Simulation summary

With DFT (r2SCAN), we obtain for MoTaO (Cmc2$_1$) a heat of formation of -1.4 eV atom⁻¹.
With r2SCAN+D4, we obtain for TeS$_2$ (P2$_1$2$_1$2$_1$) a heat of formation of 0.1 eV atom⁻¹.
With DFT (r2SCAN), we obtain for Y$_5$C (P-6m2) a heat of formation of 0.0 eV atom⁻¹.
Calculations on ScInSe3 (P3m1) with r2SCAN+rVV10 yield a heat of formation of -1.3 eV atom⁻¹.
Calculations on InAl3O6 (P42/mcm) with DFT (r2SCAN) yield a heat of formation of -2.8 eV atom⁻¹.
Calculations on Mg$_3$YN$_3$ (P6$_3$/mmc) with DFT (r2SCAN) yield a heat of formation of -0.9 eV atom⁻¹.
With DFT (r2SCAN), we obtain for Y$_4$O$_5$ (Iba2) (no spin) a heat of formation of -3.5 eV atom⁻¹.
Calculations on ScYS$_3$ (Pnma) with DFT (r2SCAN) yield a heat of formation of -2.3 eV atom⁻¹.
Calculations on AlScCu$_2$O$_4$ (P2$_1$/m) with DFT (r2SCAN) yield a heat of formation of -2.4 eV atom⁻¹.
Calculations on SbB3O6 (C2) with r2SCAN+rVV10 yield a heat of formation of -2.3 eV atom⁻¹.
Calculations on ZnMg$_3$Cu$_2$O$_6$ (C2/m) with DFT (r2SCAN) yield a heat of formation of -2.0 eV atom⁻¹.
With HSE06+D3, we obtain for TaGaCoS$_5$ (P3m1) a heat of formation of -0.8 eV atom⁻¹.
With hybrid DFT (HSE06), we obtain for PdCeBa$_2$O$_6$ (Fm-3m) a heat of formation of -2.4 eV atom⁻¹.
With hybrid DFT (HSE06), we obtain for CaSmNiFeO6 (Pc) a heat of formation of -2.2 eV atom⁻¹.
Calculations on SnGaTe (R-3m) with r2SCAN+rVV10 yield a heat of formation of -0.2 eV atom⁻¹.
Calculations on ZnCuTmAs$_2$ (P3m1) with DFT (r2SCAN) yield a heat of formation of -0.8 eV atom⁻¹.
Calculations on Mn$_2$Si (Fm-3m) with DFT (r2SCAN) yield a heat of formation of -0.1 eV atom⁻¹.
With hybrid DFT (HSE06), we obtain for Mn$_3$Ba$_3$O$_7$ (Cc) a heat of formation of -2.3 eV atom⁻¹.
With DFT (r2SCAN), we obtain for Be$_4$CuN$_3$ (R-3m) a heat of formation of -0.9 eV atom⁻¹.
Calculations on Y$_2$Ge (P-3m1) with DFT (r2SCAN) yield a heat of formation of -0.5 eV atom⁻¹.
With DFT (r2SCAN), we obtain for Nb5CuB3 (Pmc21) a heat of formation of -0.6 eV atom⁻¹.
Calculations on NiSi$_3$ (Cmcm) (no spin) with DFT (r2SCAN) yield a heat of formation of -0.2 eV atom⁻¹.
Calculations on CuAgCsF$_6$ (C2/c) with r2SCAN+rVV10 yield a heat of formation of -2.0 eV atom⁻¹.
Calculations on TiPb$_2$O$_3$ (Cm) with r2SCAN+U+rVV10 yield a heat of formation of -2.1 eV atom⁻¹.
With DFT (r2SCAN), we obtain for GaBiO$_3$ (P3$_1$) a heat of formation of -1.6 eV atom⁻¹.
Calculations on CoZn$_2$F$_6$ (Pbcn) with r2SCAN+U+rVV10 yield a heat of formation of -2.5 eV atom⁻¹.
Calculations on Ni$_4$Co$_5$MgY$_2$ (Cm) with DFT (r2SCAN) yield a heat of formation of -0.2 eV atom⁻¹.
With r2SCAN+rVV10, we obtain for Sc$_3$Si$_4$Bi$_3$ (P2$_1$/m) a heat of formation of -0.5 eV atom⁻¹.
Calculations on petzite (AuAg$_3$Te$_2$) with r2SCAN+rVV10 yield a heat of formation of -0.1 eV atom⁻¹.
Calculations on GeSe$_3$ (Cc) with r2SCAN+rVV10 yield a heat of formation of -0.2 eV atom⁻¹.
Calculations on SnBiBaF$_7$ (P2$_1$/c) with DFT (r2SCAN) yield a heat of formation of -3.0 eV atom⁻¹.
Calculations on CdTe (Pa-3) with HSE06+D3 yield a heat of formation of -0.4 eV atom⁻¹. In the lab, CdTe (zincblende, F-43m) shows a formation enthalpy of -100 kJ/mol, or -0.518 eV/atom.